First-principles data

slab model of the monoclinic ZrO₂ (-111) surface (P21/c, free-standing, 6 cation layers), 2 H₂O per face per 44 Å² cell, 2 La_Zr and 1 O vacancy, surface-layer dopants / r2SCAN on r2SCAN+rVV10 geometries (remark: not checked against measurements; includes a lasting rearrangement of the host; sensitive to the arrangement of H) / change on doping in the vacuum-level step (face near the dopants minus far face): -0.34 eV
tantalum (space group Im-3m), P diffusing interstitially / r2SCAN meta-GGA (remark: not checked against measurements) / migration barrier for diffusion in three dimensions (without zero-point energy): 0.96 eV / migration barrier for diffusion in three dimensions (with zero-point energy): 0.93 eV
product-side complex in the gas-phase protolytic ligand exchange Rh(OH)₂F₄ + H₂O → Rh(OH)₃F₃ + HF, S = 3/2 / ωB97X-D3(BJ) / H-F distance (bond that the reaction forms): 0.96 Å / H-F Mayer bond order (bond that the reaction forms): 0.87
Ge(100)-(2×1), with one H on each dimer atom, after adsorbing 3.1 O per nm², removal of one surface atom as GeO(g), 1.28 nm² cell / RPBE//r2SCAN+rVV10 (remark: not checked against measurements; a rebuilt layer, which a real surface needn't reach; an upper bound) / removal energy (at the easiest site found, with any ligands taken from the surface): 2.98 eV
SiO2 on Si0.5Ge0.5(001) strained to Si, O atom (bonded to 2 Si at 1.62 Å with an angle of 128°; 2.5 Å from the defect's centre; 3.6 Å into the amorphous SiO2 from the interface) at interstitial H (charge 0; spin moment 1 μB; 1.8 Å into the amorphous SiO2 from the interface) in a stack / PBEsol ΔSCF on HSE06 geometries (remark: atoms' shifts narrowly missed their lab check; one small model of the interface; the alloy is an ordered stand-in) / initial-state part of the O 1s shift (relative to the same atom without the defect): -0.22 eV / final-state (screening) part of the O 1s shift (relative to the same atom without the defect): 0.25 eV
non-crystalline InGaZnO₄, Ga atom (bonded to 5 O; 3.87 Å from the defect) at an O vacancy holding one H (charge -1; as H on metal; the missing O was bonded to 3 In; nearest metals In at 1.7 Å, In at 1.8 Å, In at 2.2 Å, Zn at 3.1 Å and In at 3.2 Å) / r2SCAN meta-GGA (remark: such values missed their lab check; a learned potential made the glass; it may ionize in a larger cell; metals trap two of the electrons, and in HSE06 such forms are almost never as stable as charge +1) / quadrupole coupling C_Q of ⁷¹Ga: -27.4 MHz / field-gradient asymmetry η: 0.37
reaction Cu(dmap)2* → Cu(dmap)* + dmap* on Al/Cu-terminated θ-CuAl2(101), dmap: 1-dimethylamino-2-propoxide / optB88-vdW//rev-vdW-DF2 (remark: this method puts whole depositions too far uphill; a bond is so stretched that an adsorbate may be little more than its pieces) / reaction energy (each species adsorbed separately): -1.38 eV
clean W(110), ordered monolayer of C6H6O (R-OH → RO* + ½ H2, R = phenyl), 3.54 molecules per square nanometre, with 1 in the computational cell / r2SCAN+rVV10 on rev-vdW-DF2 geometries (remark: this kind of calculation missed its lab check; such changes were mostly too negative) / change in work function on coating: -1.20 eV
a single Ru adatom on Pt(111) with a quarter monolayer of Cl / DFT (PBEsol) (remark: a lower site may have been missed; the adatom is metastable, as it's lower once it enters or rearranges the surface; functionals disagree on its spin; the clean slab's structure differs between functionals; the added element's arrangement is assumed) / distance to the nearest Cl atom (at its lowest site): 2.23 Å / height above the clean surface's outermost atom (at its lowest site): -0.08 Å / Bader charge (at its lowest site): 0.66 e / magnitude of its Hirshfeld spin moment (at its lowest site): 0.00 μB
CF₂ on AlN(0001) with the top Al atoms 75% OH- and 25% H₂O-covered, not dissociated, surface concentration 1.00E14 cm-2 / r2SCAN+rVV10 (remark: the slab has an unscreened polarization field; the surface is metastable, as it has a lower form; at best metastable, as a reacted form is lower in r2SCAN+rVV10) / shortest nonbonded distance from adsorbate C to surface O: 2.24 Å / largest change in C-F bond length on adsorption: 0.014 Å
slab model of the monoclinic ZrO₂ (-111) surface (P21/c, free-standing, 6 cation layers), bare, doped with 1 Ta for Zr and 1 N for O per 44 Å² cell, dopants in the middle layers / r2SCAN+rVV10 (remark: not checked against measurements) / solution energy (taking up monoclinic TaON and giving off monoclinic ZrO2): 0.514 eV per Ta / magnitude of the change on doping in the vacuum-level step: 0.12 eV
bilayer of PtSSe (S-Pt-Se from the bottom) on PtSSe (Se-Pt-S from the bottom) in AcB AcB stacking, bottom-up stacking notation, uppercase anions / optB86b-vdW (remark: not checked against measurements) / interlayer shear mode of rigid layers: 31.4 cm-1 / interlayer breathing mode of rigid layers: 30.2 cm-1
ordered Mg₀.₂₅Zn₀.₇₅Se (space group P-43m), point defect Si_Se, ordered phase of the alloy / G0W0@r2SCAN + r2SCAN relaxation energies (remark: a charge may not be stable; the host's gap may be too narrow; not converged with the cell's size; not checked against measurements) / transition level above valence band (+2/+1): 1.03 eV / transition level above valence band (-1/-2): 2.83 eV
MoO₂Cl₂ adsorbed on Si-terminated Mo₃Si(110) precovered with 5.9 I per nm², periodic surface cell of 1.35 square nanometres / optB88-vdW//rev-vdW-DF2 (remark: the same calculation in rev-vdW-DF2 missed its lab check on clean surfaces; it may split as it lands; it binds differently on the clean surface) / change in adsorption energy from the clean surface (positive if weaker): 2.21 eV
amorphous HfO₂ surface carrying 6.7 × 10¹⁴ OH/cm², band of the O-H stretch of OH bonded to Hf (one mode per cell) at the reacting site before the step O-H* + HfCl4 → O-HfCl3* + HCl, slab model with a cell area of 1.2 nm² / r2SCAN+rVV10 (remark: such values missed their lab check in r2SCAN+rVV10; one small patch, and a learned potential made the glass) / harmonic wavenumber: 3841 cm-1 / anharmonic wavenumber (Morse estimate): 3654 cm-1 / harmonic wavenumber with D in place of H: 2797 cm-1
an extra Bi atom in amorphous Ta50Si20N30, relaxed from the largest voids, mean over sites / PBEsol on r2SCAN geometries (remark: not checked against measurements; a learned potential made the glass; an estimate, as the glass settled further at some sites) / solution energy (against bulk Bi): 2.00 eV
rutile GeO2 (space group P42/mnm), Al on Ge's site next to Al on Ge's site, charge 0, spin 1, about Cs symmetry, nucleus: Al with 6 O at 1.82 to 1.98 Å, part of the defect, 1.98 Å from the atom with the most spin / r2SCAN on HSE06 geometries / quadrupole coupling eQVzz/h of ²⁷Al: 3.54 MHz / net spin on the atom (in its Voronoi cell): -0.012 electrons
a-HfO₂ on monolayer MoS₂, Hf atom (bonded to 7 O at 2.06 to 2.27 Å; 3.0 Å from the defect's centre; 2.9 Å into the amorphous HfO2 from the interface) at interstitial H (charge +1; 5.4 Å into the amorphous HfO2 from the interface) in a stack / r2SCAN ΔSCF on HSE06+D3(BJ) geometries (remark: atoms' shifts narrowly missed their lab check; one small model of the interface; the frozen core made Hf's shifts 21% too large in test molecules) / core-level Hf 4f binding-energy shift (relative to the mean line inside the amorphous HfO2 without the defect): 0.11 eV
amorphous In-Zn oxide (In:Zn = 2:1), In atom (bonded to 5 O; to 6 O without the defect; 2.63 Å from the defect) at an O vacancy holding two H (charge 0; as two H on metals; the missing O was bonded to 4 In; nearest metals In at 1.9 Å, In at 2.1 Å, In at 2.4 Å, In at 2.6 Å and In at 3.4 Å) / HSE06 on r2SCAN geometries (remark: such values missed their lab check, which had only other elements; a learned potential made the glass; the sign means little, as η is near 1) / quadrupole coupling C_Q of ¹¹⁵In: 209 MHz
sulfur interstitial in the subsurface region of NbSi₂(10-12) (Si-terminated), S: 1.0 at./nm², strongest-binding site ≤ 2.15 Å deep / RPBE on rescaled rev-vdW-DF2 geometries (remark: the same calculation in rev-vdW-DF2 missed its lab check on pure metals; a host atom moved far off its site; metastable, as a structure with a displaced host atom lies over 1 eV lower) / absorption energy (S taken from gaseous H2S minus H2, negative if exothermic): 3.41 eV / energy relative to S on the surface: 5.07 eV
aqueous cleavage of the B-O bond of [BF3-OSiH3]⁻ (a cluster model of borosilicate glass) by water (helped by H3PO4), direct reaction in 1 M etchant without forming an adduct, 3 extra explicit solvent waters / ωB97M-V/C-PCM//B3LYP-D4 (remark: this method missed its lab check) / Gibbs energy barrier at 25 °C (largest rise from the reactants or any minimum reached first): 125.9 kJ/mol / log10 of the Eyring rate per bond in s⁻¹ (25 °C, 1 mol/L of etchant): -9.3
Ir(CH₂CHCH)* → Ir* + CH₂CHCH* on the Si-terminated IrSi(011) surface (b < a < c setting) with 15.3 Si nm⁻² preadsorbed, periodic surface cell of 1.57 square nanometres / r2SCAN+rVV10//rev-vdW-DF2 (remark: the same calculation in rev-vdW-DF2 missed its lab check on clean surfaces' barriers; the surface itself rearranges; an adsorbed state may be short-lived; the layer is metastable; the barrier may be too low, as DFT didn't follow the whole path) / reverse activation barrier from the separately adsorbed products: 1.24 eV
TaN (space group P-62m), V on Ta's site, the lowest of the inequivalent sites / r2SCAN meta-GGA (remark: not checked against measurements; may not be converged with the cell's size) / solution energy (against bulk V and bulk Ta): 0.43 eV
baddeleyite (zirconia), point defect N_O, charge +2, at a 3-fold site of O, C1 symmetry, local vibrational mode: the only one, mainly a stretch of O-N / HSE06 at r2SCAN's lattice (remark: its lab check passed, but had no case like this) / harmonic wavenumber: 1067 cm-1
amorphous HfO₂/amorphous SiO₂ heterostructure, O atom (bonded to 1 Si at 1.59 Å and 1 Hf at 2.08 Å with an angle of 131°; 2.5 Å from the defect's centre; 0.5 Å into the amorphous SiO2 from the interface) at interstitial H (charge -1; 0.4 Å into the amorphous SiO2 from the interface) in a stack / PBEsol ΔSCF on HSE06 geometries (remark: atoms' shifts narrowly missed their lab check; one small model of the interface; includes a wider rearrangement of the stack) / core-level O 1s binding-energy shift (relative to the same atom without the defect): -0.13 eV / initial-state part of the O 1s shift (relative to the same atom without the defect): -0.13 eV / final-state (screening) part of the O 1s shift (relative to the same atom without the defect): 0.00 eV
isolated Sb adatom at the A step of stepped Ag(111) (square microfacet) / transition-state theory on r2SCAN+rVV10 (remark: this method missed its lab check on barriers; the prefactor is assumed, and may be tenfold off; only a scale, as the barrier is under 3 kT) / rate per path of descending the step by exchange (25 °C): 1.5e+11 s⁻¹ / rate per path of descending the step by exchange (100 °C): 2.5e+11 s⁻¹ / rate per path of descending the step by exchange (250 °C): 4.5e+11 s⁻¹ / rate per path of descending the step by exchange (400 °C): 6.2e+11 s⁻¹
amorphous SiO₂ surface at a coverage of 4.1 Si-CH₃ groups per nm², C atom (bonded to 3 H and C; one of 4 alike) of intact adsorbed Hf(OEt)4, adsorbed at a surface density of 0.34 × 10¹⁴ per cm² / PBEsol ΔSCF on r2SCAN+rVV10 geometries (remark: not checked against measurements; one small patch, and a learned potential made the glass) / core-level C 1s binding-energy shift (relative to C bonded to 3 H and C in gaseous Hf(OEt)4): -0.99 eV
otherwise hydrogen-covered silicon(001)-2×1 with a top layer of germanium, band of the wag of BH2 bonded to two Ge (one mode per cell) at the reacting site after the step B2H6(g) → BH3* + BH3(g) (at the two atoms of one dimer (bare Ge and bare Ge)), slab model with a cell area of 2.4 nm² / r2SCAN+rVV10 (remark: not checked against measurements; the product may have lower forms) / infrared intensity (per cell, field normal to the surface): 2.5 km/mol
bilayer In₂S₃ in the α-In₂Se₃ structure, fourfold sides facing inward, on the sliding path from AcBbA BcCaB to AcBbA CaAbC stacking, ε_biaxial = -4%, registry given bottom first, anions in caps / rev-vdW-DF2 (remark: not checked against measurements) / 2D elastic constant C11 of one layer: 96.2 N/m / 2D elastic constant C12 of one layer: 42.9 N/m
Pr-substituted m-phase Hf₀.₅Zr₀.₅O₂ (P21/c) with a Pr cation fraction of 18.8% and a compensating O-vacancy fraction of 4.69%, fully relaxed, single Hf₁₃Zr₁₃Pr₆O₆₁ SQS / HSE06 hybrid DFT (remark: not checked against measurements; the monoclinic phase is strongly distorted; 4f levels left out) / calculated band gap (counting any defect levels): 5.25 eV
substitutional CO on the S site in freestanding single-layer 1T-SnS₂ / rev-vdW-DF2 (remark: a lower bound, as the guest's own compounds aren't counted; not checked against measurements) / formation energy when neutral (Sn-rich, with C from graphite and O from O2 gas): -0.10 eV / formation energy when neutral (S-rich, with C from graphite and O from O2 gas): 0.45 eV
outward hopping of F atoms at the NiSi(111) surface with Ni/Si termination, cell axes ordered b < a < c, 10.4 atoms/nm² of F (8 per cell), weakest-bound adatom, from the most stable site no deeper than 2.15 Å out to the most stable surface site, remaining adatoms on the surface / BEEF-vdW on rescaled rev-vdW-DF2 geometries (remark: not checked against measurements; metastable, as a structure with another adatom moved lies lower; the saddle leads to a state with another adatom moved) / overall barrier (without zero-point energy): 0.20 eV